{"compound": "ZrC", "space_group": "Fm-3m", "system": "Si migration by the vacancy mechanism, on C's site, paired with a vacancy of C", "method": "RPBE on r2SCAN geometries", "remark": "not checked against measurements; activation energies built on it missed their lab check", "Em (3D) [eV]": 2.47, "highest saddle-point energy for solute jumps, relative to the most stable solute–vacancy pair [eV]": 2.47}
{"compound": "product complex of the gas-phase abstraction Sc(acac)3 + OH → Sc(CH3C(O)CHC(CH2)O)(acac)2 + H2O", "system": "doublet; acac: acetylacetonate", "method": "r2SCAN-D4//ωB97X-D3(BJ)", "remark": "not checked against measurements", "enthalpy change from the free reactants at 298 K [kJ/mol]": -137.7}
{"compound": "excess Ru atom in non-crystalline GeSe", "system": "q = 0, mean over supercells", "method": "r²SCAN", "remark": "a learned potential made the glass", "Bader charge of Ru in the initial-state minimum before the hop [e]": -0.06, "net spin moment at the start of migration [μB]": 0.0, "Ru nearest-neighbor distance before migration [Å]": 2.40, "initial-state strain energy of the glass matrix for migration [eV]": 1.87}
{"compound": "orthorhombic RhSi", "space_group": "Pnma, no. 62", "system": "vacancy-assisted Sb migration, substitutional on the Si site, paired with a Si vacancy, b < a < c setting, chemical potentials limited by the elemental phases or spontaneous vacancy formation, competing compounds neglected", "method": "r²SCAN", "remark": "this method missed its lab check; diffusion in real samples may be far faster", "diffusion activation energy at the equilibrium vacancy concentration under Rh-rich conditions [eV]": 2.51, "diffusion activation energy at the equilibrium vacancy concentration under Si-rich conditions [eV]": 4.20}
{"compound": "amorphous Ga-Zn oxide (Ga:Zn = 2:1)", "system": "Zn atom (neighbours O at 1.96, 2.01, 2.11, 2.15 and 2.30 Å; nearest metal Ga at 2.86 Å; 4.2 Å from the defect) at an O vacancy holding one H (charge 0; as H on metal; the missing O was bonded to 2 Ga and 1 Zn; nearest metals Ga at 1.8 Å, Ga at 1.9 Å, Zn at 3.3 Å, Ga at 3.3 Å and Ga at 3.3 Å)", "method": "LAK on r2SCAN geometries", "remark": "a learned potential made the glass; the structure isn't a minimum in HSE06; it may ionize in a larger cell; this form is never the stable one in HSE06", "integrated s spin density within the atom's PAW sphere [electrons]": 0.003, "p-orbital spin population in the atom's PAW sphere [electrons]": 0.001, "d component of the site-projected spin magnetisation (PAW sphere) [electrons]": 0.000}
{"compound": "amorphous gallium zinc oxide with an atomic Ga:Zn ratio of 1:2", "system": "Ga atom (bonded to 4 O at 1.84 to 1.90 Å), quenched sample no. 6, free of defects", "method": "LAK on r2SCAN geometries", "remark": "such values missed their lab check; a learned potential made the glass", "gallium-71 quadrupolar coupling C_Q [MHz]": 17.9}
{"compound": "amorphous In-Ga oxide (In:Ga = 1:5)", "system": "Ga atom (with a share of the trapped electrons; neighbours O at 1.84, 1.91 and 1.97 Å; nearest metal Ga at 2.43 Å; 1.39 Å from the defect) at an O vacancy with one H 2.9 Å away (charge -1; as H on metal; the missing O was bonded to 4 Ga; the metals nearest to the vacant site are Ga at 1.4 Å, Ga at 1.5 Å, Ga at 2.4 Å, Ga at 3.5 Å and Ga at 3.8 Å)", "method": "LAK ΔSCF on r2SCAN geometries", "remark": "not checked against measurements; a learned potential made the glass; metals trap two of the electrons, and in HSE06 such forms are almost never as stable as charge +1; without the cell's charged background, about 0.2 eV higher per unit of positive charge", "core-electron binding energy shift ΔCEBE of Ga 2p from the Ga mean in the defect-free film [eV]": -0.70}
{"compound": "GaN", "system": "Fe-B pair (Fe_Ga–B_Ga), most favourable atomic arrangement for each defect charge", "method": "r²SCAN", "remark": "not checked against measurements", "relaxation volume ΔV_rel of the 0 charge state [Å³]": -12.4, "slope of the defect formation energy versus biaxial strain in the (001) plane (tensile positive) for charge state 0 [meV/%]": 225, "strain derivative of the defect formation energy for uniaxial stress along [100] (tensile strain positive), charge state 0, minimum over defect orientations [meV/%]": 65, "highest slope of formation energy vs. tensile strain among defect orientations, uniaxial stress along [100], charge 0 [meV/%]": 81}
{"compound": "amorphous gallium zinc oxide with an atomic Ga:Zn ratio of 5:1", "system": "Ga atom (neighbours O at 1.86, 1.87 and 1.93 Å; H at 1.53 Å; nearest metal Ga at 2.81 Å; 1.53 Å from the defect) at interstitial H (charge -1; as H on metal; nearest metals Ga at 1.5 Å, Zn at 2.2 Å, Ga at 2.7 Å, Ga at 3.0 Å and Ga at 3.3 Å)", "method": "r²SCAN", "remark": "not checked against measurements; a learned potential made the glass; usually not the lowest form at this charge; includes a lasting rearrangement of the glass; without the cell's charged background, about 0.2 eV higher per unit of positive charge; with the core hole its sign may differ", "initial-state Ga 1s core-level binding energy shift relative to the Ga average in the defect-free film [eV]": 0.09, "change in the atom's initial-state Ga 1s binding energy on introducing the defect [eV]": -0.13}
{"compound": "wurtzite CdS (P63mc) with I on 6.25% of the S sites (1.2×10²¹ cm⁻³)", "system": "periodic array of neutral dopants, at the undoped r2SCAN+rVV10 lattice, no spin-orbit coupling", "method": "HSE06 on r2SCAN geometries", "remark": "not checked against measurements", "εF − εc for the undoped host with a jellium background at matched electron concentration [eV]": 1.424}
{"compound": "4H-SiC", "space_group": "P6₃mc, no. 186", "system": "complex of a vacancy on the C sublattice and vanadium incorporated on the Si sublattice, 4H polytype, charge 0, spin 1/2, on the hexagonal site of C and the hexagonal site of Si, about Cs symmetry, nucleus: Si with 3 C at 1.86 to 1.90 Å, 2.79 Å from the atom with the most spin, mean of 2 alike", "method": "HSE06", "local spin population from Voronoi analysis [electrons]": -0.009, "PAW-sphere s spin population of the atom [electrons]": -0.004, "p-orbital spin population in the atom's PAW sphere [electrons]": -0.002}
{"compound": "β-Ga₂O₃", "system": "Fe-F pair (Fe_Ga–F_O), charge +1, spin 5/2, on the O site with 3 Ga at a mean 1.91 Å and the Ga site with 6 O at a mean 2.00 Å, about C1 symmetry, nucleus: F with 2 Ga at 1.92 to 2.20 Å and 1 Fe at 2.19 Å, part of the defect, 2.19 Å from the atom with the most spin", "method": "r2SCAN on HSE06 geometries", "local spin population from Voronoi analysis [electrons]": 0.042}
{"compound": "reaction Si₂H₆* → SiH₃SiH₂* + H* on Si-terminated tetragonal WSi₂(112) precovered with 9.6 CO per nm²", "system": "in-plane cell area 1.24 nm²", "method": "r2SCAN+rVV10//rev-vdW-DF2", "remark": "the same calculation in rev-vdW-DF2 missed its lab check on clean surfaces' barriers; the surface itself rearranges; the layer rearranges into a lower form than its reference; an adsorbed state may be short-lived; the layer has a lower arrangement that the search missed; counts from the reactant's rearranged layer; the search may have missed a lower arrangement of the layer; may include a further rebuilding of the surface; the layer is metastable; the top lies below the separated reactants or products", "ETS − EIS, with the adsorbed reactant as initial state [eV]": 1.06}
{"compound": "vacancy on an O site with H incorporated, near the interface of Al₂O₃ on In₀.₅Ga₀.₅As(001) with As termination", "system": "1.0 Å inside the amorphous Al₂O₃ layer from interface 1, the top As-terminated (001) In₀.₅Ga₀.₅As face", "method": "HISS", "remark": "one site in one model; a metastable level in HSE06; the same calculation in HSE06 missed its lab check", "energy of the 0/-1 transition level relative to the valence-band edge of In₀.₅Ga₀.₅As [eV]": 0.19}
{"compound": "C replacing O, plus added H, near the interface of an amorphous SiO₂ layer on amorphous InGaZnO₄", "system": "in the amorphous InGaZnO₄, 4.0 Å away from interface 1", "method": "r²SCAN", "remark": "one site in one model; the passivant doesn't stay bonded at the defect; this method missed its lab check", "O–H interatomic distance, q = +7 [Å]": 0.975, "harmonic-approximation O-H stretch wavenumber ν̃ at q = +7 [1/cm]": 3560, "anharmonic O–H stretching frequency, charge state +7 [1/cm]": 3330, "harmonic O-D bond-stretching wavenumber, charge state q = +7 [1/cm]": 2592, "anharmonic stretch wavenumber of the O-D bond, charge +7 [1/cm]": 2470}
{"compound": "splitting of Hf(NH₂)Br₄* into HfBr₄* + NH₂* on the mixed hafnium/nitrogen-terminated HfN(100) surface", "method": "optB88-vdW//rev-vdW-DF2", "remark": "the same calculation in rev-vdW-DF2 missed its lab check", "ETS − EIS, with the adsorbed reactant as initial state [eV]": 1.04}
{"compound": "amorphous phase of In-Ga-Zn-O with 2:1:1 cation stoichiometry", "system": "O atom (bonded to 4 In at 2.07 to 2.33 Å), quenched sample no. 8, free of defects", "method": "LAK on r2SCAN geometries", "remark": "such values missed their lab check; a learned potential made the glass; the sign means little, as η is near 1", "oxygen-17 quadrupolar coupling C_Q [MHz]": 1.15}
{"compound": "hexagonal La₂O₃", "system": "O-Ge pair (Oᵢ–Ge_La), charge -1, on the O site with 4 La at 2.37 to 2.45 Å, atom: O with 4 La at 2.30 to 2.63 Å and 3 O at 2.84 to 2.87 Å, part of the defect", "method": "r2SCAN ΔSCF", "remark": "such values missed their lab check", "O 1s core-level binding energy shift relative to the average over O sites in the perfect crystal [eV]": -0.14, "O 1s initial-state CLS vs. site-averaged O in the defect-free host [eV]": -0.31, "final-state term of the O 1s CLS (referenced to the mean of all O sites in the defect-free bulk) [eV]": 0.17}
{"compound": "In adatom on Zr(0001)", "method": "r2SCAN+rVV10", "remark": "this method missed its lab check on metal adatoms; the slab's magnetism may be an artefact", "adatom binding energy relative to the free atom (negative = bound) [eV]": -3.195}
{"compound": "m-HfO₂", "system": "Cu-Ca pair (Cuᵢ–Ca_Hf), charge +2, spin 1/2, about C1 symmetry, nucleus: O with 3 Hf at 2.12 to 2.16 Å and 1 O at 2.30 Å, 2.3 Å from the atom with the most spin", "method": "r2SCAN on HSE06 geometries", "remark": "in a test radical the isotropic part was over 25% off the all-electron value", "¹⁷O Fermi contact term [MHz]": -76.2, "¹⁷O anisotropic HFCC A_aniso (A∥ = A_iso + 2A_aniso) [MHz]": -66.8}
{"compound": "pristine MgO(100)", "system": "surface Mg atom (bonded to 4 O, and to F of the adsorbate; level with the adsorbate-free surface's top heavy atom; one of 3 alike) beside reacted XeF2 (split into Xe (with no bond to the surface) and 2 × F (on Mg)), coverage 0.71 × 10¹⁴ cm⁻²", "method": "PBEsol ΔSCF on r2SCAN+rVV10 geometries", "remark": "its lab check passed, but had no case like this; other products may be lower", "Mg 2p3/2 binding energy shift relative to the substrate peak [eV]": 1.09}
{"compound": "gaseous Mo(CO)5(py)⁻", "system": "doublet, anion of: pentacarbonyl(pyridine)molybdenum", "method": "ωB97X-D3(BJ)", "shortest centre–ligand Mo–C bond distance [Å]": 1.967, "maximum Mo–C distance (central atom to ligand) [Å]": 2.047, "Mo–N interatomic distance [Å]": 2.230, "smallest C–Mo–C bond angle [°]": 89, "largest ∠C–Mo–C [°]": 178, "smallest ∠(C–Mo–N) [°]": 91}
{"compound": "vitreous WO₃", "system": "one Ar atom", "method": "transition-state theory on r2SCAN+rVV10", "remark": "not checked against measurements; a learned potential made the glass; its cells are open ones, with large voids; uncertain by an order of magnitude or more; a real film may be far more permeable; in some cells one of the path's saddles is unconfirmed, so the barrier may be too low, or a lower path may be missing, or the top is approximate, as no saddle converged", "dilute-gas permeability at 200 °C (log10 of the value in mol/(m s Pa), median of 3 cells)": -12.2, "dilute-gas permeability at 400 °C (log10 of the value in mol/(m s Pa), median of 3 cells)": -12.5}
{"compound": "amorphous indium zinc oxide with an atomic In:Zn ratio of 2:1", "system": "Zn atom (bonded to 5 O; 3.85 Å from the defect) at an O vacancy holding one H (charge +1; as H on metal; the missing O was bonded to 4 In; nearest metals In at 1.9 Å, In at 2.1 Å, In at 2.4 Å, In at 2.6 Å and In at 3.3 Å)", "method": "HSE06 on r2SCAN geometries", "remark": "such values missed their lab check; a learned potential made the glass; the sign means little, as η is near 1", "C_Q (e²qQ/h) of ⁶⁷Zn [MHz]": 18.9}
{"compound": "Si-terminated Mo₅Si₃(110) slab with adsorbed cyclo[CH(SiI)CHCHCHCH]", "method": "optB88-vdW//rev-vdW-DF2", "remark": "the same calculation in rev-vdW-DF2 missed its lab check; a bond is so stretched that an adsorbate may be little more than its pieces", "formation energy ΔEf with respect to gaseous HI, SiH₄, CH₄ and H₂ [eV]": 3.43}
{"compound": "the reaction Al(CH3)3* → Al(CH3)2* + CH3* on Al-terminated θ-CuAl2(001) precovered with 2.2 dmap per nm²", "system": "1.83 nm² cell, dmap: 1-dimethylamino-2-propoxide", "method": "harmonic transition-state theory on r2SCAN+rVV10//rev-vdW-DF2", "remark": "the same calculation in rev-vdW-DF2 missed its lab check on clean surfaces' barriers; the surface itself rearranges; the layer rearranges into a higher form than its reference, and a lower one may exist; getting through the layer probably has a higher barrier", "base-10 logarithm of the per-site reverse rate constant in s⁻¹ at 300 °C and unit coverages": 9.1}
{"compound": "amorphous indium zinc oxide with an atomic In:Zn ratio of 1:5", "system": "In atom (bonded to 4 O; 3.25 Å from the defect) at an O vacancy with one H 4.0 Å away (charge -1; as H on metal; the missing O was bonded to 4 Zn; the metals nearest to the vacant site are In at 1.9 Å, Zn at 2.0 Å, Zn at 2.0 Å, Zn at 2.0 Å and In at 3.2 Å)", "method": "r²SCAN", "remark": "not checked against measurements; a learned potential made the glass; it may ionize in a larger cell; metals trap two of the electrons, and in HSE06 such forms are almost never as stable as charge +1; without the cell's charged background, about 0.2 eV higher per unit of positive charge; with the core hole its sign may differ", "initial-state In 1s core-level binding energy shift relative to the In average in the defect-free film [eV]": 0.42, "change in the atom's initial-state In 1s binding energy on introducing the defect [eV]": 0.09}
{"compound": "amorphous In-Ga oxide (In:Ga = 1:2)", "system": "H atom (neighbours Ga at 1.70 Å (which has 4 O), In at 1.83 Å (4 O); nearest O at 2.25 and 2.50 Å) at an O vacancy with one H 2.4 Å away (charge 0; as H on metal; the missing O was bonded to 2 In and 1 Ga; the metals nearest to the vacant site are Ga at 1.7 Å, In at 2.0 Å, In at 2.6 Å, In at 3.1 Å and Ga at 3.5 Å)", "method": "LAK on r2SCAN geometries", "remark": "a learned potential made the glass; this form is never the stable one in HSE06", "integrated s spin density within the atom's PAW sphere [electrons]": 0.006}
{"compound": "N₂H₄(ads) → NH₂NH(ads) + H(ads) on Mo(110) at a (CH₃)₃CN precoverage of 2.9 nm⁻²", "system": "in-plane cell area 1.75 nm²", "method": "harmonic transition-state theory on RPBE//rev-vdW-DF2", "remark": "any barrier to entering the layer is left out", "log10 of the reactive sticking coefficient at 300 °C, neglecting site blocking by the layer": -8.2}
{"compound": "5-atom niobium nucleus on α-cristobalite SiO₂(101) bearing 4.9 single (non-geminal) silanols per nm²", "system": "no reaction with the surface", "method": "r2SCAN+rVV10", "remark": "this method missed its lab check; may include a change of the surface itself; rests on an intact structure that is metastable against reacting with the surface; the flat form isn't level", "energy of the heaped or upright form relative to the flat-lying form [eV]": -1.78}
{"compound": "a free-standing (001) film of 6 cation layers cut from antipolar orthorhombic (Pbca) ZrO2", "system": "indexed on a 10.1 × 5.3 × 5.1 Å cell, bare, doped with 2 La for Zr and 1 O vacancy per 53 Å² cell, dopants in the outermost cation layer", "method": "r2SCAN+rVV10", "remark": "this method missed its lab check; the doped film is only metastable with the dopants in the middle", "energy change on moving La from the middle of the film to the given site (negative if favorable) [eV per La]": -1.234}
{"compound": "unsupported (111) nanosheet comprising 5 cationic layers of orthorhombic Pca21-Hf₀.₅Zr₀.₅O₂", "system": "slab with 4 additional O per side in a 45 Å² cell forming surface peroxide, c as the polar axis, Hf planes alternating with Zr planes", "method": "r2SCAN+rVV10", "remark": "not checked against measurements", "percentage change from bulk in the separation of cation layers 2 and 3 (labelled from the positively polarised face) [%]": 0.7, "percentage change from bulk in the separation of cation layers 3 and 4 (labelled from the positively polarised face) [%]": 1.3, "percentage change from bulk in the separation of cation layers 4 and 5 (labelled from the positively polarised face) [%]": 5.1}